Computed values

At the DFT-LDA level, wurtzite AlN with B on 25% of the cation sites, with the dopants filling whole columns along c (stress-free, Al36B12N48 cell) (remark: the same calculation in r2SCAN+rVV10 missed its lab check) shows a kt² of 6.5 %.

According to DFT (PBEsol), aluminum-doped wurtzite Ga$_{0.75}$Sc$_{0.25}$N (33.3% of cation sites) (stress-free, one quasi-random Ga20Al16Sc12N48 cell) (remark: not checked against measurements) has a kt² of 10.8 %.

According to DFT (PBEsol), scandium-doped wurtzite AlN (8.33% of cation sites) ((0001) film at +3% biaxial strain, one quasi-random Al44Sc4N48 cell) (remark: the same calculation in r2SCAN+rVV10 missed its lab check) has a kt² of 23.6 %.

According to DFT (PBEsol), wurtzite GaN with Sc on 50% of the cation sites ((0001) film at -2% biaxial strain, one quasi-random Ga24Sc24N48 cell) (remark: not checked against measurements) has a kt² of 11.1 %.

At the DFT (r2SCAN) level, wurtzite AlN with Dy on 16.7% of the cation sites (stress-free, one quasi-random Al40Dy8N48 cell) (remark: the same calculation in r2SCAN+rVV10 missed its lab check) shows a kt² of 8.4 %.

According to DFT (r2SCAN), wurtzite Al$_{0.75}$Sc$_{0.25}$N alloyed with Be at 2.08% of the metal sites and O at 2.08% of the non-metal sites (stress-free, one quasi-random Al35Sc12BeN47O cell) (remark: the same calculation in r2SCAN+rVV10 missed its lab check) has a kt² of 15.5 %.

According to r2SCAN+rVV10, wurtzite-structure GaN containing 16.7 at.% zinc and 16.7 at.% silicon relative to total cations ((0001) film at 0% biaxial strain, one quasi-random Ga32Zn8Si8N48 cell) (remark: not checked against measurements) has a kt² of 1.4 %.

At the r2SCAN+rVV10 level, wurtzite-structure AlN containing 16.7 at.% magnesium and 16.7 at.% hafnium relative to total cations ((0001) film at 0% biaxial strain, one quasi-random Al32Mg8Hf8N48 cell) (remark: this method missed its lab check) shows a kt² of 18.6 %.